{"formula": "vacuum-separated Hf0.5Zr0.5O2 (111) slab containing 6 cation layers and constructed from the monoclinic structure (space group P21/c)", "case": "Hf and Zr alternating by plane, bare surfaces, substitutional Y on Hf (2) and O vacancies (1) per 49 Å² cell, dopants in the middle of the film", "xc": "r²SCAN+rVV10", "remark": "not checked against measurements", "average effective coordination number of Y": 6.3, "⟨d_bond⟩ of Y [Å]": 2.264, "average Bader charge of Y [e]": 2.23, "minimum Y–Y separation [Å]": 3.57, "closest Y-to-O-vacancy distance [Å]": 1.98, "mean Δ(bond vector) far from dopants [Å]": 0.06}